{"compound": "Y3Ga4Ge2 (yttrium gallium germanide)", "space_group": "P-62m", "method": "r²SCAN", "width of hyperbolic range [eV]": 0.00, "mean interband ε2 from 800 to 2500 nm": 50}
{"compound": "intermetallic Sc3Mg7", "space_group": "C2/m", "method": "r²SCAN", "width of hyperbolic range [eV]": 0.00, "mean interband ε2 from 800 to 2500 nm": 38}
{"compound": "Mg2Pd5ZnSi2 (magnesium palladium zinc silicide)", "space_group": "P4/mbm", "method": "r²SCAN", "width of hyperbolic range [eV]": 0.00, "mean interband ε2 from 800 to 2500 nm": 39}
{"compound": "intermetallic Mg4Au3Zn", "space_group": "P4/mmm", "method": "r²SCAN", "width of hyperbolic range [eV]": 0.00, "mean interband ε2 from 800 to 2500 nm": 42}